Computed values

Compound	Space group	Functional	Intraband plasma energy ħω_p [eV]
Re4As5S4	F-43m	r2SCAN, from the optical spectrum	1.64
BiSc4Te3	R-3m	r2SCAN, from the optical spectrum	3.98
Ta2NbMoTe8	Imm2	r2SCAN, from the optical spectrum	2.17
Zr5Bi	R32	r2SCAN, from the optical spectrum	2.49
V13Re2	P-1	r2SCAN, from the optical spectrum	4.91
Ti2CuSb3	P-4m2	r2SCAN+rVV10, from the optical spectrum	3.62
MnPd4Au3	I4/mmm	r2SCAN, from the optical spectrum	5.28
ordered Hf0.25Ti0.75	P63/mmc	r2SCAN, from the optical spectrum	3.64
Pt5Ag7	Pm	r2SCAN, from the optical spectrum	5.14
YCu2Si2	I4/mmm	r2SCAN, from the optical spectrum	5.02
Ca2InN	Cmcm	r2SCAN+rVV10, from the optical spectrum	2.84
Pr3NiSn7	Amm2	r2SCAN, from the optical spectrum	3.31
Hf5NbC6	C2/m	r2SCAN, from the optical spectrum	4.60
Ta4AlC3 MAX phase	-	r2SCAN, from the optical spectrum	3.53
InZr2Te4	C2/m	r2SCAN, from the optical spectrum	2.58
Y4S5	I4/m	r2SCAN+rVV10, from the optical spectrum	4.07